DFT results

Cu4SiP8 (I41/a) | HSE06 hybrid DFT | calculated band gap: 1.96 eV
cubic CaY$_{7}$Bi$_{8}$ (Fm-3m), (100) facet, slab: large | r2SCAN meta-GGA | adsorption energy of H by r2SCAN: 0.32 eV | adsorption energy of CO by r2SCAN: -0.69 eV | adsorption energy of H less that of CO by r2SCAN: 1.01 eV